| Formula | Case | Method | Remark | Result |
|---|---|---|---|---|
| H-elimination step cyclo[C(CHCH)CH(O)CHCHCH]* → cyclo[C(CHC)CH(O)CHCHCH]* + H* on an Rh(100) slab | - | harmonic transition-state theory on r2SCAN+rVV10//rev-vdW-DF2 | the same calculation in rev-vdW-DF2 missed its lab check on barriers | log10(kf/s⁻¹) at 200 °C 8.8; log10(kf/s⁻¹) at 300 °C 9.6; log10(kf/s⁻¹) at 400 °C 10.2; log10(k_rev/s⁻¹) at 300 °C, per site at unit coverages 7.1 |
| reaction of adsorbed H2O with adsorbed oxygen to form 2 adsorbed OH on Ir(211) carrying 9.1 preadsorbed O atoms per nm² | surface cell area 1.09 nm² | harmonic transition-state theory on optB88-vdW//rev-vdW-DF2 | the same calculation in rev-vdW-DF2 missed its lab check on clean surfaces' barriers; the layer rearranges into a higher form than its reference, and a lower one may exist; the layer has a lower arrangement that the search missed; the search may have missed a lower arrangement of the layer | log10 of the forward rate constant in s⁻¹ at 200 °C, per site at unit coverages 10.2; log10 of the forward rate constant in s⁻¹ at 300 °C, per site at unit coverages 10.6; log10 of the forward rate constant in s⁻¹ at 400 °C, per site at unit coverages 10.9; log10(k_rev/s⁻¹) at 300 °C, per site at unit coverages 11.6 |
| H2O* → OH* + H* on Ru(10-15) precovered with 0.6 cymene nm⁻² | 1.69 nm² cell, cymene: p-cymene | harmonic transition-state theory on optB88-vdW//rev-vdW-DF2 | the same calculation in rev-vdW-DF2 missed its lab check on clean surfaces' barriers; the search may have missed a lower arrangement of the layer | log10(kf/s⁻¹) at 200 °C 7.6; log10(kf/s⁻¹) at 300 °C 8.5; log10(kf/s⁻¹) at 400 °C 9.1; log10(k_rev/s⁻¹) at 300 °C, per site at unit coverages 0.5 |
| the reaction cyclo[C(CCH2)CHCHCHCH]* → cyclo[C(CCH2)CCHCHCH]* + H* on Co/Si-terminated CoSi2(110) | - | harmonic transition-state theory on rev-vdW-DF2 | this method missed its lab check on barriers | log10(kf/s⁻¹) at 200 °C 7.6; log10(kf/s⁻¹) at 300 °C 8.8; log10(kf/s⁻¹) at 400 °C 9.6; log10(k_rev/s⁻¹) at 300 °C, per site at unit coverages 6.7; log10 of the reaction probability per gas-surface collision at 300 °C 0.0 |
| the reaction MoBr4* → MoBr3* + Br* on Mo(110) precovered with 10.7 O per nm² | 1.12 nm² cell | harmonic transition-state theory on RPBE//rev-vdW-DF2 | a bond is so stretched that an adsorbate may be little more than its pieces; the layer rearranges into a higher form than its reference, and a lower one may exist; it may split as it lands; the layer has a lower arrangement that the search missed; may be too fast, as any rise to the separated fragments isn't counted | log10(kf/s⁻¹) at 200 °C 12.2; log10(kf/s⁻¹) at 300 °C 12.3; log10(kf/s⁻¹) at 400 °C 12.3 |
| CHCC* → CCC* + H* step on Al-terminated D0₂₃-ZrAl3(110) | - | harmonic transition-state theory on optB88-vdW//rev-vdW-DF2 | the same calculation in rev-vdW-DF2 missed its lab check on barriers | log10(kf/s⁻¹) at 200 °C 2.8; log10(kf/s⁻¹) at 300 °C 4.6; log10(kf/s⁻¹) at 400 °C 5.9; log10(k_rev/s⁻¹) at 300 °C, per site at unit coverages 1.6 |
| CH* dissociation to C* and H* on NiAl(100) terminated by Al | - | harmonic transition-state theory on rev-vdW-DF2 | this method missed its lab check on barriers | log10(kf/s⁻¹) at 200 °C -1.0; log10(kf/s⁻¹) at 300 °C 1.5; log10(kf/s⁻¹) at 400 °C 3.3; log10(k_rev/s⁻¹) at 300 °C, per site at unit coverages -0.4 |